Computed values

When RuAl(110) slab, Al/Ru-terminated, with adsorbed atomic P is calculated with rev-vdW-DF2, the shortest interfacial P–Ru bond, adsorbate P to surface Ru is 2.21 Å and the shortest interfacial P–Al bond, adsorbate P to surface Al is 2.70 Å.